Compound  Symmetry  Theory  Computed VBM–CBM gap [eV]  measured
ZnAl2S4  I-4  r2SCAN  3.7  ZnAl2S4 (spinel, Fd-3m): band gap = 3.42 eV
Au2TlBi  Amm2  r2SCAN  0.0  -
O6Pb3Ti  #8  HSE06  2.6  -
P2S8SiZn  #111  optB86b-vdW  1.4  -
MgNaP  #189  r2SCAN  0.8  -
InO8Sb2Y  #162  HSE06  4.0  -
AlF6HSr  #5  HSE06  9.3  -
BaPb2I6  P-31m  HSE06  3.5  -